Calculated properties

Q: What does HSE06 hybrid DFT give for monoclinic Be₃Hg₂Se₃Te₂ [Cm, no. 8] (+2% uniaxial strain along [010])?
A: The d_max from Be to its first coordination shell is 2.486 Å and the average transverse strain is -0.510 %.

Q: What does HSE06 hybrid DFT give for orthorhombic beryllium cadmium zinc selenide (BeCdZnSe₃) [Imm2, no. 44] (-1.2% uniaxial strain along [010])?
A: The d_max from Be to its first coordination shell is 2.294 Å and the average transverse strain is 0.324 %.